SnGe2Te3 in P3m1, neutral O_i center, 24-atom cell, from the pure elements; optB88-vdW (remark: doubtful: it includes the strain energy of another functional's geometry); formation energy -0.8 eV
Ti2Ga in Cmcm, (001) face, 6.8 Å film; r2SCAN+SOC (remark: doubtful: it includes the strain energy of another functional's geometry); surface formation energy 2.0 J/m²
Mg4ZnSe5 in I-4m2, (100) face, 8.3 Å film; hybrid DFT (HSE06); surface formation energy 0.5 J/m²
RbNaHgF6 in P312, (11-20) surface, 8.8 Å film; vdW-DF3-opt1 (remark: doubtful: it includes the strain energy of another functional's geometry); surface formation energy 0.3 J/m²